Calculated properties

[r²SCAN+rVV10] O2 substituting for S in freestanding monolayer 2H-MoS2 (remark: a lower bound, as the guest's own compounds aren't counted; not checked against measurements): energy of formation when neutral, molybdenum-rich, taking oxygen from O2 gas = -3.28 eV, energy of formation when neutral, sulfur-rich, taking oxygen from O2 gas = -1.89 eV
[rev-vdW-DF2] W on S's site in free-standing monolayer WS2 (2H) under 4% biaxial tension (remark: not checked against measurements): formation energy in the neutral charge state (chemical potentials from bcc W and α-S) = 6.48 eV, E^f(q = 0) at the W-rich limit = 5.31 eV, E^f(q = 0) at the S-rich limit = 8.82 eV
[HSE06] single Re-for-W substitution in a freestanding 2H-WSe2 monolayer strained in plane to εxx = εyy = −2% (remark: a hybrid suits the metal reservoir poorly; a lower bound, as the guest's own compounds aren't counted; not checked against measurements): neutral-state formation energy at W-rich chemical potentials, with hexagonal close-packed rhenium as the Re source = 1.52 eV, neutral-state formation energy at Se-rich chemical potentials, with hexagonal close-packed rhenium as the Re source = -0.39 eV